First-principles data

rhombohedral MgZrN2 [R-3m] by DFT-HSE06 => net magnetic moment μ 0.00 μB per atom
orthorhombic AgGe2P3 [Cmc2_1] by HSE06+D3 => computed minimum direct energy gap 1.66 eV, density 4.76 g/cm^3, ΔE vs. competing phases 56 meV/atom
hexagonal Hf2Ti3RhSb3 [P6_3/mcm], (0001) surface by DFT-PBEsol => vacuum work function 3.67 eV
hexagonal Li5MgZnAs3 [P6_3mc] by DFT-r2SCAN => volume 17.4 Å^3/atom